Within transition-state theory on r2SCAN+rVV10, (cyclopentadienyl)trimethoxohafnium adsorbed on Mo (110), bare (in-plane cell area 1.12 nm²) is found to have an Arrhenius activation energy for molecular desorption (250 °C) of 3.27 eV, a base-10 logarithm of the Arrhenius A factor for non-dissociative desorption in s⁻¹ at 250 °C of 23.1, a decadic logarithm of the molecular desorption rate constant in s⁻¹ at 150 °C of -15.9, a decadic logarithm of the molecular desorption rate constant in s⁻¹ at 250 °C of -8.4, a decadic logarithm of the molecular desorption rate constant in s⁻¹ at 350 °C of -3.4 and a decadic logarithm of the molecular desorption rate constant in s⁻¹ at 450 °C of 0.2.

Within GGA-PBEsol, orthorhombic antipolar HfO2 (space group No. 61, Pbca) containing calcium on 3.12% of its cation sites and charge-balancing oxygen vacancies on 1.56% of its O sites (0 GPa, Hf31CaO63 quasirandom supercell, single configuration) (remark: not checked against measurements) is found to have a min(a_pc, b_pc, c_pc) of 4.995 Å, an intermediate-length cell edge in the pseudocubic setting of 5.067 Å and a long-axis lattice parameter of the pseudocubic cell of 5.224 Å.

The band of the bend of CH bonded to two C and Ru (mixed with the C-C stretch of CH bonded to two C and Ru; the 4th highest in wavenumber of 5 such; 2 modes per cell) at the reacting site after the step O-H* + RuCp2 → O-Ru(C5H5)* + CpH on α-cristobalite SiO2(101) surface with 4.9 single silanol groups per nm² (1.6 nm² per periodic cell) was studied in r2SCAN+rVV10 (remark: such values missed their lab check in r2SCAN+rVV10; the product may have lower forms), where its lower end of the band's harmonic frequency range equals 989 cm^-1 and its ω_harm (highest mode of the band) equals 1011 cm^-1.

Within rev-vdW-DF2, the reaction CuO(hfac)* → Cu(hfac)* + O* on Cu(111) (hfac: hexafluoroacetylacetonate) (remark: this method puts whole depositions too far uphill) is found to have a ΔE_rxn (species adsorbed separately) of 0.14 eV.

Within scalar-relativistic r2SCAN, the yttrium–bismuth neutral-atom pair in isolation (lowest-energy electronic state found) is found to have a highest occupied molecular orbital energy at a separation of 0.8 Å of -3.88 eV, a highest occupied molecular orbital energy at a separation of 0.9 Å of -3.70 eV, a highest occupied molecular orbital energy at a separation of 1 Å of -3.64 eV, a highest occupied molecular orbital energy at a separation of 1.1 Å of -3.51 eV, a highest occupied molecular orbital energy at a separation of 1.2 Å of -3.26 eV and a highest occupied molecular orbital energy at a separation of 1.3 Å of -2.92 eV.

Within r2SCAN + harmonic transition-state theory, O vacancy in the vicinity of the a-InGaZn4O7/a-Al2O3 interface (0.7 Å into the amorphous Al2O3 from interface 1, total charge +1, reaction: H in the O vacancy → the vacancy + H on a nearby anion) (remark: one path at one site in one model; the products have a lower arrangement; only H's modes are counted; no tunnelling; not checked against measurements) is found to have a factor by which the reverse reaction is faster with hydrogen than with deuterium at 125 °C of 4.1 and a factor by which the reverse reaction is faster with hydrogen than with deuterium at 400 °C of 2.3.

An O atom (bonded to 2 Ga and 1 Zn; 2.81 Å from the defect) at an O vacancy holding one H (charge +1; as H on metal; the missing O was bonded to 2 Ga and 1 Zn; nearest metals Ga at 2.0 Å, Ga at 2.0 Å, Zn at 2.9 Å, Ga at 3.2 Å and Ga at 3.3 Å) in amorphous In-Ga-Zn-O (In:Ga:Zn = 1:3:2) was studied in HSE06 on r2SCAN geometries (remark: such values missed their lab check; a learned potential made the glass), where its NQCC C_Q for ¹⁷O equals 5.64 MHz.

Within DFT-LDA, gadolinium-doped wurtzite Ga0.75Sc0.25N (4.17% of cation sites) (0 GPa, Ga34Sc12Gd2N48 quasirandom supercell, single configuration) (remark: the same calculation in r2SCAN+rVV10 missed its lab check) is found to have an ε_xx^∞ (x ⊥ c) of 6.19 and an ε_∞,∥ of 6.33.

the surface reaction NH(ads) → H(ads) + N(ads) on Si-terminated t-MoSi2(112), t = tetragonal was studied in r2SCAN+rVV10//rev-vdW-DF2 (remark: not checked against measurements; the surface itself rearranges), where its ΔE_rxn (species adsorbed separately) equals -0.06 eV.

the first transition state in the aqueous cleavage of the Si-C bond of SiF3-CH2SiH3 (a cluster model of SiC or SiCO) by HF2⁻ (3 further explicit waters, etchant at 1 mol/L, associative path; at this point: Si-F forms) was studied in B3LYP-D4/C-PCM, where its internuclear distance of the scissile Si–C bond to the leaving group equals 1.826 Å, its modulus of the imaginary frequency ω_i equals 45 cm^-1, its Si-F distance (forming bond) equals 2.428 Å and its forming bond–leaving group bond angle equals 83 degrees.

The reaction Ga* + 3 F* + 2 Si(CH3)3(OCH3)(g) → Ga vacancy + GaF(OCH3)2(g) + 2 SiF(CH3)3(g) at a top Ga atom (originally bonded to 3 F and 2 O) on fluorinated β-Ga2O3 (010) surface with an F coverage of 11.6 nm⁻² (1.37 nm² slab cell) was studied in HSE06-D3(BJ)//r2SCAN+rVV10 (remark: r2SCAN+rVV10 missed its lab check on which materials etch; the surface is metastable, as it has a lower form), where its overall reaction energy, normalized per atom removed equals 3.79 eV.

RuCl4 on CsCl-type RuSi(110) terminated by both Ru and Si was studied in rev-vdW-DF2 (remark: this method missed its lab check), where its E_ads (negative if bound) equals -4.35 eV and its reaction energy of formation from solid ruthenium, gaseous HCl and gaseous H2 equals -2.43 eV.

The reaction N-H* + SiMe2(NMe2)2 → N-SiMe(NMe2)2* + CH4 (first ligand exchange) on NH2/NH-terminated β-Si3N4(0001) (6.0 NH2 nm⁻², 6.0 NH nm⁻²) (in-plane supercell area 1.50 nm²) was studied in r2SCAN+rVV10, where its Bader net atomic charge on the reacting N atom, transition state equals -1.82 e, its Bader net atomic charge on the reacting H atom, transition state equals 0.46 e, its Bader net atomic charge on the reacting Si atom, transition state equals 3.08 e and its Bader net atomic charge on the reacting C atom, transition state equals -0.43 e.

Within LAK ΔSCF on r2SCAN geometries, a Hf atom (bonded to 5 O at 1.88 to 2.15 Å; bonded to the added O; 3.4 Å into the amorphous HfO2 from the electrode's outer plane) at interstitial O (4.3 Å into the amorphous HfO2 from the electrode's outer plane) in a stack of TiN(001)/a-HfO2/TiN(001) (+5.2 O/nm²) (remark: atoms' shifts narrowly missed their lab check; one small model of the interface; the stack has a lower, rebuilt form; includes a wider rearrangement of the stack; atoms move off their sites; the frozen core made Hf's shifts 21% too large in test molecules) is found to have a ΔBE (Hf 4f, same atom, with defect minus without) of -0.68 eV.

the rubidium–tellurium neutral-atom pair in isolation (lowest electronic state found, interaction energy divided by the bare nuclear Coulomb repulsion) was studied in scalar-relativistic r2SCAN (remark: not checked against measurements), where its ratio of the interatomic potential to the unscreened nuclear Coulomb repulsion at 0.7 Å equals 0.0246, its ratio of the interatomic potential to the unscreened nuclear Coulomb repulsion at 0.8 Å equals 0.0171, its ratio of the interatomic potential to the unscreened nuclear Coulomb repulsion at 0.9 Å equals 0.0121, its ratio of the interatomic potential to the unscreened nuclear Coulomb repulsion at 1 Å equals 0.00884, its ratio of the interatomic potential to the unscreened nuclear Coulomb repulsion at 1.1 Å equals 0.00660 and its ratio of the interatomic potential to the unscreened nuclear Coulomb repulsion at 1.2 Å equals 0.00499.

Within r²SCAN, an H atom (of a hydroxyl; nearest O at 0.974 and 2.20 Å; its O has In at 2.19 Å (which has 5 O), In at 2.19 Å (6 O), In at 2.30 Å (5 O)) at an O vacancy holding two H (charge +2; as one H on metal and a hydroxyl; the missing O was bonded to 2 In and 1 Zn; nearest metals In at 2.1 Å, Zn at 2.1 Å, In at 2.2 Å, Ga at 2.9 Å and Zn at 3.4 Å) in amorphous InGaZnO4 (cooled at 3 K/ps) (remark: such values missed their lab check, which had only other elements; a learned potential made the glass) is found to have a ²H quadrupole coupling constant C_Q of 0.275 MHz and a quadrupolar asymmetry parameter η_Q of 0.05.

Within PBEsol on r2SCAN+rVV10 geometries, the perovskite polymorph of SrTiO3 ((111) film at +2% biaxial strain, space group Cc, pseudocubic axes a ≤ b ≤ c) (remark: not checked against measurements; functionals give different space groups) is found to have an a-axis Born effective charge averaged over the O atoms of -3.03 e, an average Z*_bb(O) of -3.08 e and a mean cc component of the Born effective charge tensor of O of -3.09 e.

Within r2SCAN+rVV10, the reaction O-H* + Hf(NEtMe)4 → O-Hf(NEtMe)3* + HNEtMe (first ligand exchange) on α-phase Al2O3(0001) surface after hydroxylation, with an areal density of bridging OH of 15.3 nm⁻² (in-plane supercell area 1.37 nm²) (remark: not checked against measurements; other bonds change too) is found to have a reaction energy ΔE, separated reactants → separated products of -1.78 eV.

Within rev-vdW-DF2, the dissociation step *CH3C(CH)CH → *CH3CCH + *CH on the (110) facet of IrAl terminated by both Al and Ir is found to have a breaking C–C bond length in the transition state of 2.10 Å, an abs(ν_imag) at the TS, rigid slab of 179 cm^-1, a total net Bader charge of the adsorbed species in the TS geometry of -1.14 e and a zero-point vibrational energy correction to the forward reaction barrier of -0.08 eV.

Within r2SCAN+rVV10, the reaction Sn(Me2amd)* + H(Me2amd)(g) → Sn(Me2amd)2* + H* (on O) (Me2amd = N,N'-dimethylacetamidinate) at a top Sn atom (originally bonded to 5 O) on clean rutile SnO2(110) surface (1.29 nm² slab cell) (remark: not checked against measurements; a state may be metastable; sensitive to the slab's thickness) is found to have a ΔE of ligand uptake of -0.64 eV.

Within RPBE ΔSCF on r2SCAN+rVV10 geometries, a C atom (bonded to H and 2 C, and to Rh of the surface) of intact adsorbed acetylacetone (enol) on bare Rh(111) (coverage 1.01 per nm²) (remark: not checked against measurements) is found to have a core-level C 1s binding-energy shift (relative to C bonded to H and 2 C in gaseous Hacac, after adding the adsorbate-free surface's work function) of -0.88 eV.

Within HSE, the Σ19 (532)[-111] symmetric tilt grain boundary in diamond-cubic Ge (remark: not checked against measurements; a lower structure may exist; the cut leaves faces that lie above the crystal's plain ones; may depend on the cell's size) is found to have a work of separation per unit area of 1.75 J/m^2.

the CF2⁻ + CH3⁺ ion-pair channel of gas-phase CH3CF2 under electron impact (parent molecule: 1,1-difluoroethyl radical) was studied in ωB97M-V//ωB97X-D3(BJ) (remark: not checked against measurements), where its thermodynamic threshold (T = 0 K) equals 12.07 eV.

Within PBE0-D3(BJ), the gas-phase reaction As(OiPr)3 → As(OH)(OiPr)2 + propene (remark: not checked against measurements) is found to have a ΔH_rxn at 298 K of 68.2 kJ mol⁻¹ and an entropy of reaction, ΔS_rxn (T = 298 K, P = 1 bar) of 185 J/(mol K).

Substitutional cobalt on the hafnium site (Co_Hf) in baddeleyite-type HfO2 (M_tot = 3 μ_B at q = +2, M_tot = 2 μ_B at q = +1, metastable state at q = +2) was studied in HISS (remark: the same atoms are lower as another defect; the spin is unsure; such values missed their lab check), where its effective phonon energy ħΩ in charge state +2, along the +2/+1 configuration coordinate equals 27 meV, its lattice relaxation energy in charge state +1, starting from the relaxed structure of charge state +2 equals 1.44 eV, its Huang-Rhys parameter for charge state +1, from the relaxed geometry of charge state +2 equals 44, its effective phonon energy ħΩ in charge state +1, along the +2/+1 configuration coordinate equals 29 meV and its full width at half maximum of the emission band at 0 K for electron capture at charge +2 equals 0.55 eV.

Within transition-state theory on optB88-vdW//r2SCAN+rVV10, the reaction Ru(C6H6)(chd) → C12H13Ru* + H* (by C-H scission, and then H2O leaves to the gas, taking the surface's OH with it; Ru(C6H6)(chd) = (benzene)(1,3-cyclohexadiene)ruthenium) on Cu2O(100) with 5.6 bridging OH per nm² (a model of copper's native oxide) (1.43 nm² cell, gas at 10 Pa) (remark: r2SCAN+rVV10 missed its lab check on sticking probabilities; a lower path may exist) is found to have an Arrhenius activation energy for reaction from the adsorbed state (250 °C) of 1.45 eV, a log10 of the first-order rate constant for reaction of the adsorbed species, in s⁻¹, at 250 °C of -0.7, a log k_b (base 10, backward reaction, s⁻¹) at 250 °C of 0.7 and a log10 of the reaction probability at 250 °C of -9.9.

A Zn atom (bonded to 4 O; 2.26 Å from the defect) at an O vacancy (charge 0; the missing O was bonded to 1 In, 1 Ga and 2 Zn; nearest metals Zn at 1.6 Å, In at 1.9 Å, Zn at 2.3 Å, Ga at 2.5 Å and Zn at 3.2 Å) in amorphous In-Ga-Zn oxide (In:Ga:Zn = 1:1:2) was studied in r²SCAN (remark: not checked against measurements; a learned potential made the glass; it may ionize in a larger cell; includes a lasting rearrangement of the glass; with the core hole its sign may differ), where its Zn 1s binding energy shift in the initial-state approximation, relative to the Zn mean in the pristine film equals 0.13 eV and its defect-induced initial-state shift in the Zn 1s binding energy of the same atom equals 0.33 eV.

Heusler Ni2ZnGe (no grain boundaries, completely diffuse surface scattering, orientation average) was studied in RPBE + a Boltzmann size-effect model (remark: not checked against measurements; its bulk resistivity comes from a calculation that missed its lab check), where its electrical resistivity as a 5 nm thin film at 295 K equals 39.0 μΩ·cm, its electrical resistivity as a 10 nm thin film at 295 K equals 34.9 μΩ·cm, its electrical resistivity as a 20 nm thin film at 295 K equals 32.9 μΩ·cm and its electrical resistivity as a 50 nm thin film at 295 K equals 31.8 μΩ·cm.

the V_Mo vacancy in freestanding 1L-MoS2 (2H phase) at biaxial strain ε = +2% (tensile) was studied in rev-vdW-DF2 (remark: not checked against measurements), where its neutral defect formation energy referenced to bcc Mo equals 6.87 eV, its formation energy in charge state 0 with the chemical potentials at the Mo-rich limit equals 6.87 eV and its formation energy in charge state 0 with the chemical potentials at the S-rich limit equals 4.23 eV.

scandium-doped wurtzite AlN (27.1% of cation sites) ((0001) film, ε_xx = ε_yy = 0%, single SQS cell (Al35Sc13N48)) was studied in HSE06 on r2SCAN+rVV10 geometries (remark: this method missed its lab check), where its calculated energy gap (counting any defect levels) equals 4.8 eV.

the aqueous cleavage of the Si-C bond of Si(OH)3-CH2OH (a cluster model of a low-k film, as made or after a plasma) by acid hydrolysis with H3O⁺ (dissociative mechanism, 3 additional explicit waters, etchant concentration 1 mol/L) was studied in DLPNO-CCSD(T)/CBS//B3LYP-D4 plus ωB97M-V/SMD solvation (remark: this method missed its lab check; no saddle was found, so a constrained structure stands in for it; probably too high, as the hydronium must stay beside the bond), where its Gibbs free energy of TS2 (Si–O bond formation with H transfer) relative to the separated reactants at 25 °C equals 131.3 kJ mol⁻¹.

gaseous RuCpCl(CO)⁺ (doublet, cation of: carbonylchloro(cyclopentadienyl)ruthenium) was studied in ωB97X-D3(BJ), where its net Hirshfeld spin population at the Cl site equals 0.21 and its Hirshfeld spin population of the CO ligand equals 0.06.